DFT results

Q: What does rev-vdW-DF2 give for the AlHF2 adsorbate on the Al/Ru-terminated RuAl(110) facet?
A: The d(Al_ads–Ru_surf), shortest is 2.48 Å, the shortest Al_ads–Al_surf distance is 2.72 Å, the d(F_ads–Al_surf), shortest is 1.99 Å, the d(H_ads–Ru_surf), shortest is 1.68 Å, the length of the longest Al-F bond within the adsorbed species is 1.80 Å and the length of the Al–H bond in the adsorbed state is 1.93 Å.